Calculated properties

Q: What does DFT-HSE06 give for Sc on Al's site next to Zr on Al's site in wurtzite AlN [P63mc] (charge 0, spin 1/2, about C1 symmetry, nucleus: Al with 4 N at 1.88 to 1.89 Å, 5.31 Å from the atom with the most spin)?
A: The ²⁷Al nuclear quadrupole coupling constant (NQCC) is 1.63 MHz, the quadrupole asymmetry parameter is 0.52, the Voronoi spin population of the atom is 0.004 electrons, the spin-up minus spin-down s occupation in the atom's PAW sphere is 0.002 electrons and the integrated p spin density inside the atomic PAW sphere is 0.001 electrons.

Task: estimate the r2SCAN on HSE06 geometries result for C on Al's site next to Si on Al's site in alpha-Al2O3 [R-3c] (charge -1, spin 1/2, about C1 symmetry, nucleus: Al with 6 O at 1.83 to 2.10 Å, 3.13 Å from the atom with the most spin).
Answer: ²⁷Al nuclear quadrupole coupling constant (NQCC) 4.82 MHz and Voronoi spin population of the atom 0.005 electrons

Task: estimate the PBEsol on HSE06 geometries result for the Ta–Al complex (Ta(Hf)–Al(Zr)) in ordered Hf0.5Zr0.5O2 [Pc] (polar orthorhombic phase, Hf and Zr in alternate (001) planes, charge +1, spin 1/2, about C1 symmetry, nucleus: Al with 6 O at 1.92 to 1.98 Å, part of the defect, 1.96 Å from the atom with the most spin) (remark: a lower, rearranged state exists).
Answer: ²⁷Al nuclear quadrupole coupling constant (NQCC) 3.17 MHz and Voronoi spin population of the atom -0.007 electrons